formula & space group & system & method & remark & result \\
\hline
Pd4Se2Te5S & #1 & - & rVV10 & - & computed band gap E_g 0.0 eV \\
Li2TaVS4 & Amm2 & - & PBEsol & doubtful: it relaxed to a cell whose proportions differ from the given one's by over 8% & V/N 15 Å³/atom \\
Hg2SeTe & #122 & (110) slab, 6.7-Å-thick slab & HSEsol & - & electron affinity χ 4.3 eV \\
AgMoZr6 & #12 & - & r²SCAN & - & near-Fermi-level density of states (DOS, window half-width ≈ 0.4 eV) 1.025 states/eV per atom \\
Ni3PdPtFe5 & #38 & - & EAM (force field) & - & lowest Γ-point phonon frequency excluding acoustic modes (imaginary reported as negative) 88.60 cm⁻¹ \\
CaPtGa & P-6m2 & neutral Pt-on-Ga antisite, 36-atom cell & HSEsol & - & near-Fermi-level density of states (DOS, window half-width ≈ 0.4 eV) 0.435 states/eV per atom \\
Al2Ga2As3Sb & #156 & neutral arsenic antisite on the aluminum site (site 1 of 2), supercell size: 32 atoms, reference: pure elements & HSE06 & doubtful: it includes the strain energy of another functional's geometry & E_form 2.5 eV \\
Pt2Ag3 & I4/mmm & - & r²SCAN & - & V/N 16 Å³/atom \\
Cd4ZnS2Te3 & #8 & - & r²SCAN & - & formation enthalpy -0.6 eV/atom \\
β-Sr2SiO4 & #14 & beryllium-on-silicon substitution, 1-in-4 replacement & PBEsol & - & substitutional energy 6.0 eV \\
AgSc5Se8 & #216 & - & HSE06 & - & computed band gap E_g 2.2 eV \\
AgAl3As2Se2 & P-4m2 & - & HSE06 & - & computed largest energy gap near the Fermi level 2.093 eV; computed occupied-unoccupied gap 2.093 eV \\
AgSbTe2 & #141 & lead-on-antimony substitution, 1-in-8 replacement & PET-OMat-S (machine-learned potential) & doubtful & substitutional energy -0.5 eV \\
MgLuAlO4 & R3m & - & PBEsol & - & V/N 11 Å³/atom \\
W3TaS2Se6 & #187 & neutral sulfur antisite on the selenium site (site 2 of 3), supercell size: 48 atoms, reference: pure elements & HSE06+D3(BJ) & doubtful: it includes the strain energy of another functional's geometry & E_form -0.4 eV \\
CoNdSi3 & #107 & gadolinium-on-neodymium substitution, 1-in-5 replacement & PBEsol & - & lattice parameter a 4.040 angstrom; c lattice constant 9.523 angstrom; avg. dopant–NN distance (17 neighbors) 3.109 angstrom; relative change in volume per atom -0.317 % \\
KTlSe3 & Cmc21 & (110) surface, 12.0 Å film & TASK & - & electron affinity χ 3.1 eV \\
Ru5TaSi4 & #123 & (101) slab, 8.6-Å-thick slab & SG4 & - & electron work function 4.6 eV \\
MgCa5S6 & #12 & neutral missing calcium atom (site 1 of 3), 36-atom simulation cell & DD-r2SCANH & doubtful: the moment doesn't fit the electron count, so bands are partly filled on this k-mesh & computed largest energy gap near the Fermi level 3.526 eV; computed occupied-unoccupied gap 0.000 eV; total spin magnetic moment of the cell 1.5 Bohr magnetons; largest single-site spin moment (m_max) 0.255 Bohr magnetons \\
Sn5Pd & #69 & - & HSE06 & - & near-Fermi-level density of states (DOS, window half-width ≈ 0.4 eV) 0.390 states/eV per atom \\
Pt2Fe & #141 & (001) slab, 23.0-Å-thick slab & PBEsol & - & mean nearest-neighbour distance 2.672 angstrom; film thickness t from the outermost nuclear positions 21.08 angstrom; smallest interatomic separation 2.648 angstrom \\
Pd8Fe & #139 & (110) slab, 11.6-Å-thick slab & HSE06 & - & electron work function 4.9 eV \\
Ni3CaSr & #156 & (11-20) slab, 6.0-Å-thick slab & PBEsol & - & magnetic moment 0.2 μB per atom \\
Rb2PoBr6 & I4/m & neutral Po vacancy, 36-atom cell & r²SCAN & - & average displacement of first-nearest-neighbor atoms away from the defect site -0.285 angstrom; maximum change in position of a host atom 0.649 angstrom \\